Computed values

When the reaction RuCp2 → C10H9Ru* + H* (by C-H scission; RuCp2 = bis(cyclopentadienyl)ruthenium) at a full inhibitor layer of trimethoxy(propyl)silane (bound by Si(nPr)(OMe)3 → SiC6H15O3* + ½ H2; 1.9 per nm²), less one molecule per cell, on bare Ru(0001) (1.57 nm² cell) is calculated with r2SCAN+rVV10, the Bader charge on the reacting Ru atom in the transition state is 0.09 e, the Bader charge on the reacting C atom in the transition state is -0.27 e and the Bader charge on the reacting H atom in the transition state is -0.05 e.